Calculated properties

When cubic perovskite lead metastannate [Pm-3m] is calculated with PBEsol (remark: without LO-TO splitting), the maximum zone-center phonon frequency (no LO-TO splitting) is 677 cm⁻¹.